Calculations on loss of Cl⁺ from gas-phase GeHFCl⁺ leaving neutral GeHF with ωB97M-V//ωB97X-D3(BJ) (remark: not checked against measurements) yield an E_diss at 0 K of 7.00 eV.
Calculations on the gas-phase dissociation BuPO3H2⁻ → CH3CH2CH2CH2P(O)OH + OH⁻ (parent molecule: butylphosphonic acid) with ωB97M-V//ωB97X-D3(BJ) (remark: not checked against measurements; more diffuse functions might bind the anion more; the ion is at best metastable) yield an E_diss at 0 K of 3.02 eV.
With ωB97M-V//ωB97X-D3(BJ), we obtain for Sn(NH2)⁻(g) → Sn(g) + NH2⁻(g) (remark: not checked against measurements; an atom's spin-orbit lowering may be too small) an E_diss at 0 K of 2.87 eV.
Calculations on the gas-phase dissociation MoCl2(NCMe)⁻ → MoCl(NCMe)⁻ + Cl (NCMe: acetonitrile) with ωB97M-V//ωB97X-D3(BJ) (remark: not checked against measurements; a ground state's spin is unsure; spin-contaminated) yield an E_diss at 0 K of 5.30 eV.